Calculated properties

NaNbO3 in its defect-pyrochlore form, stress-free, space group Fd-3m
functional: r2SCAN+rVV10
remark: not checked against measurements; the defect-pyrochlore cell is probably only metastable; the defect-pyrochlore cell's phonons weren't tested
average Na–ligand bond length: 2.615 Å
effective coordination number of Na: 6
average Nb–ligand bond length: 1.975 Å
effective coordination number of Nb: 6